## Cu diffusion along the Σ7 (321)[-111] symmetric tilt grain boundary in fcc Al
RPBE results
remark: the same calculation in r2SCAN missed its lab check
substitutional Cu energy relative to the most stable Cu site there: 0.00 eV
energy difference between the substitutional Cu–vacancy pair on Al sites and the most stable state of Cu there: 0.29 eV
Cu interstitial(cy) energy relative to the Cu ground-state configuration there: 0.12 eV

## Cu diffusion along the (11-24)[1-100] symmetric tilt grain boundary in hcp Ru
GGA-PBEsol results
remark: the same calculation in r2SCAN missed its lab check
substitutional Cu energy relative to the most stable Cu site there: 0.00 eV
energy difference between the substitutional Cu–vacancy pair on Ru sites and the most stable state of Cu there: 1.51 eV
Cu interstitial(cy) energy relative to the Cu ground-state configuration there: 0.45 eV